Computed values

formula & symmetry & system & method & remark & electronic density of states near the Fermi level (within about 0.4 eV) [states/eV per atom] \\
\hline
tetragonal Pt2Si & - & substitutional cadmium on the silicon site, 1 in every 8 substituted & HSE & doubtful: the cell's symmetry or starting geometry may have kept it from a lower structure & 0.274 \\
tetragonal GaPd9Ta2 & P4/mmm, no. 123 & neutral tantalum vacancy, 24-atom simulation cell & AM05 & - & 0.520 \\